r2SCAN+U shifted to the HSE06 gap gives monoclinic CoFe(PO4)2 in P21/m a real part of the refractive index for E ∥ b at 589 nm of 1.88, a refractive index for 589 nm light polarised at an angle of 29° to the a-axis of 1.96 and a refractive index n for 589 nm light polarised at 30° to the c axis of 2.27.
r2SCAN+rVV10 predicts that Ba2PdBi3 in Pmm2 has an EFG tensor eigenvalue Vzz for Pd of -8.32 ×10²¹ V/m², an EFG asymmetry parameter η at the Pd site of 0.55, a Pd quadrupolar coupling constant CQ (absolute value) of 133 MHz and a highest Pd NQR frequency of 37.9 MHz.